Sn(BF4)F (Cc, monoclinic); r2SCAN+rVV10; elastic constant C46 0.2 GPa
V5P2N (Pbam); r2SCAN meta-GGA; elastic constant C44 192 GPa; elastic constant C55 162 GPa; elastic constant C66 95.4 GPa
YAuTe2 (Amm2, orthorhombic); r2SCAN+rVV10; elastic constant C44 22.0 GPa; elastic constant C55 22.4 GPa; elastic constant C66 57.6 GPa
Ge2OF5 (C2/m, monoclinic); r2SCAN meta-GGA; elastic constant C11 188 GPa; elastic constant C12 37.8 GPa; elastic constant C13 43.5 GPa; elastic constant C22 212 GPa; elastic constant C23 39.7 GPa; elastic constant C33 127 GPa